| Formula | Space group | Case | Theory | Remark | Specific surface energy [J/m^2] |
|---|---|---|---|---|---|
| CaMgPb | #62 | (101) facet | DFT-r2SCAN | - | 0.7 |
| Sr₃Ga₂As₄ | #15 | (101̄) facet | DFT-r2SCAN | - | 0.5 |
| Y7Al2Te2 | Imm2 | (001) surface | DFT-r2SCAN | - | 0.8 |
| CsCuO | I4/mmm | (101) surface | DFT-r2SCAN | - | 0.3 |
| Ag₃AsS₄ | #121 | (101) facet | DFT-r2SCAN | - | 0.2 |
| Mn₃Co₄Al | #139 | (102) facet | DFT-r2SCAN | - | 2.6 |
| Ag₅Au₃S₄ | #1 | (101̄) facet | DFT-r2SCAN | perhaps lowered by a distortion | 0.3 |
| Sr₃Cu₂Ga₃ | #12 | (201̄) facet | DFT-r2SCAN | - | 0.7 |
| CuAl₃As₂Te₂ | #115 | (001) facet | DFT-r2SCAN | may be polar | 1.0 |
| Ag₂ZnSiS₄ | #7 | (011) facet | r2SCAN+rVV10 | - | 0.5 |
| La₃Sn | #221 | (211) facet | r2SCAN+rVV10 | - | 1.1 |
| Lu₅Ge₃ | #193 | (101̄2) facet | DFT-r2SCAN | - | 1.3 |
| Mg₃MoN₄ | #31 | (230) facet | DFT-r2SCAN | - | 1.3 |
| Fe5Sn | C2/m | (111) surface | DFT-r2SCAN | - | 2.0 |
| Ni16GeP5 | P-1 | (100) surface, no spin | DFT-r2SCAN | - | 1.9 |
| TmRuZn | #62 | (101) facet | DFT-r2SCAN | - | 1.5 |